{"formula": "amorphous SiO2 with 4.1 OH per 100 Å² of surface", "case": "reaction [C6H14Si]H* + RuO4 → [C6H14Si]ORuO2(OH)* at a full inhibitor layer of butyl(dimethylamino)dimethylsilane (bound by SiMe2(nBu)(NMe2) + H* → SiC6H15* + C2H7N; 2.1 per nm²), in-plane cell area 1.45 nm², pressure of the gas 10 Pa", "xc": "transition-state theory on r²SCAN+rVV10", "remark": "not checked against measurements; one patch of a glass that a learned potential made; the slab has a lower form; with estimated vibrations", "Arrhenius E_a of the reaction from the adsorbed state at 250 °C [eV]": 0.97, "log₁₀ of the Arrhenius prefactor for the surface reaction starting from the adsorbed state, in s⁻¹, at 250 °C": 12.7, "log10 k_fwd (k_fwd in s⁻¹, adsorbed reactant) at 250 °C": 3.4, "log10(k_rev/s⁻¹) at 250 °C": -1.8, "log10 of the site-normalised forward rate (s⁻¹) at 250 °C, reverse step neglected": -3.1}